First-principles data

formula & space group & system & theory & remark & formation enthalpy [eV] \\
\hline
AlAu2Pd5 & #139 & neutral Pd monovacancy (V_Pd) (next to 4 Al and 8 Pd), 32-atom supercell, referenced to the pure elements & DFT-PBEsol & - & 1.18 \\
WTiK2N4 & #82 & neutral Ti monovacancy (V_Ti), 40-atom supercell, referenced to the pure elements & DFT-PBEsol & - & 11.89 \\
InCo2Sc & #123 & neutral Co monovacancy (V_Co), 32-atom supercell, referenced to the pure elements & PET-OMat-S (machine-learned potential) & - & 0.50 \\
CuCo2Ti & #123 & neutral Co on the Ti site (Co_Ti), 32-atom supercell, referenced to the pure elements & MACE-MPA-0 (machine-learned potential) & - & 1.97 \\
RbScCr2O8 & C2/m & neutral Cr interstitial, 36-atom cell, from the pure elements & DFT-r2SCAN & doubtful & -0.72 \\
Ni4MgCa2Sb3 & #115 & neutral Ni on the Sb site (Ni_Sb) (4-fold site), 30-atom supercell, referenced to the pure elements & DFT-HSE06 & doubtful: it includes the strain energy of another functional's geometry & 3.09 \\
MoW3Se3Te5 & #8 & neutral Te monovacancy (V_Te) (site 2 of 5), 24-atom supercell, referenced to the pure elements & SCAN & doubtful: it includes the strain energy of another functional's geometry & 2.66 \\
Mn7CdO12 & Im-3 & neutral Cd-on-Mn antisite (6-fold site), 40-atom cell, from the pure elements & N12 & doubtful: it includes the strain energy of another functional's geometry & 1.78 \\
AlTi2 & #189 & neutral Al monovacancy (V_Al), 36-atom simulation cell, Al-rich chemical potentials & DFT-HSE06 & doubtful: it includes the strain energy of another functional's geometry & 3.82 \\
Ba5Bi3O & Fmmm & neutral Bi vacancy (site 2 of 3), 36-atom cell, from the pure elements & DFT-PBEsol & - & 1.82 \\
Cs2Pt3S4 & Fmmm & neutral S vacancy, 36-atom cell, from the pure elements & r²SCAN+SOC & doubtful: it includes the strain energy of another functional's geometry & 2.57 \\
Al4NAs3 & #5 & neutral Al self-interstitial (Al_i), 48-atom supercell, referenced to the pure elements & DFT-HSE06 & doubtful: it includes the strain energy of another functional's geometry & 0.03 \\
Ni2LiP2 & #139 & neutral Ni monovacancy (V_Ni), 25-atom supercell, referenced to the pure elements & DFT (LDA) & doubtful: it includes the strain energy of another functional's geometry & 1.57 \\
Ga4B2As5Sb & P3m1 & neutral B vacancy (site 1 of 2), 36-atom cell, from the pure elements & DFT-PBEsol & - & 0.52 \\
CoSc7Cl12 & #148 & neutral Co on the Cl site (Co_Cl) (site 1 of 2), 40-atom supercell, referenced to the pure elements & DFT-PBEsol & - & 5.63 \\
CuNaClI & #156 & neutral Na self-interstitial (Na_i), 36-atom supercell, referenced to the pure elements & DFT-PBEsol & - & 0.29 \\
GaAl5PAs5 & R3 & neutral As vacancy (site 3 of 3), 24-atom cell, from the pure elements & DFT-r2SCAN & - & 4.53 \\
Sn2Ge5Se3Te4 & #1 & neutral Te on the Sn site (Te_Sn) (next to 1 Se and 5 Te), 28-atom supercell, referenced to the pure elements & DFT-PBEsol & doubtful & 0.87 \\
InLaMgSr & #216 & neutral Mg on the La site (Mg_La), 32-atom supercell, referenced to the pure elements & DFT-r2SCAN & - & 0.86 \\
Ag8Sc & #139 & neutral Sc self-interstitial (Sc_i), 27-atom simulation cell, Ag-rich chemical potentials & MACE-MPA-0 (machine-learned potential) & - & 4.28 \\
Fr2Se3 & #9 & neutral O interstitial (O_i), 30-atom simulation cell, Se-rich chemical potentials & r²SCAN+D4 & doubtful: it includes the strain energy of another functional's geometry & -1.27 \\
Al6Ga2Ru & #157 & neutral Al monovacancy (V_Al) (13-fold site), 27-atom supercell, referenced to the pure elements & PET-OMAD-S (machine-learned potential) & - & 0.38 \\
CaRuO4 & I41 & neutral O interstitial, 24-atom cell, from the pure elements & r²SCAN+rVV10 & doubtful: it includes the strain energy of another functional's geometry & 0.65 \\
Al6Au2Pd & #12 & neutral Au monovacancy (V_Au), 45-atom supercell, referenced to the pure elements & DFT-r2SCAN & - & 2.85 \\